Simulation summary

Within PBEsol on r2SCAN geometries, an O vacancy (1.2 Å outside the electrode's outer plane; nearest its centre are Al at 1.6 Å, Mo at 1.9 Å and Mo at 2.0 Å) in a stack of amorphous Al₂O₃ layer between (110)-oriented molybdenum electrodes with an additional 6.2 oxygen atoms per square nanometre (remark: atoms' shifts narrowly missed their lab check; one small model of the interface; the stack has a lower, rebuilt form) is found to have an initial-state O 1s binding-energy shift caused by the defect (one atom 2.7 Å from the defect's centre, the highest in value of 3 sorts there) of 0.58 eV, an initial-state O 1s binding-energy shift caused by the defect (one atom 2.8 Å from the defect's centre) of -0.02 eV, an initial-state Mo 3d binding-energy shift caused by the defect (one atom 3.1 Å from the defect's centre) of 0.00 eV, an initial-state Al 2p binding-energy shift caused by the defect (one atom 3.2 Å from the defect's centre) of 0.02 eV, an initial-state O 1s binding-energy shift caused by the defect (one atom 3.2 Å from the defect's centre) of -0.05 eV and an initial-state O 1s binding-energy shift caused by the defect (one atom 3.4 Å from the defect's centre) of 0.05 eV.
Within HSE06 ΔSCF on r2SCAN geometries, an In atom (neighbours O at 2.13, 2.17, 2.18, 2.23, 2.24 and 2.30 Å; nearest metal In at 3.17 Å) in a-InGaZnO (In:Ga:Zn = 4:1:1) (sample 2, generated by quenching, no defect introduced) (remark: not checked against measurements; a learned potential made the glass) is found to have a core-level In 3d binding-energy shift (relative to its element's mean in the defect-free film) of 0.02 eV.